DFT results

formula & space group & system & method & atomic volume [A^3/atom] \\
\hline
ordered In$_{0.25}$Ga$_{0.5}$Al$_{0.25}$As & Pmm2, orthorhombic & -1.6% (001) biaxial strain & PET-OMAD-S (machine-learned potential) & 24 \\
PbSr$_3$Te$_4$ & Pmmm, orthorhombic & - & PET-MAD-S 1.6 (machine-learned potential) & 37 \\
AgCl$_6$IrRb$_2$ & P$\bar{3}$m1, trigonal & - & PET-OMat-S (machine-learned potential) & 31 \\
InNi$_3$Sn$_2$ & P6/mmm, hexagonal & +1.5% (0001) biaxial strain & SG4 & 17 \\